Y8TeSeS6 [Immm] / DFT-LDA (remark: doubtful: it includes the strain energy of another functional's geometry) / ΔH$_{mix}$ relative to Y$_{4}$SeS$_{3}$ (Cmmm) and Y$_{4}$TeS$_{3}$ (Cmmm) 4.063 meV/atom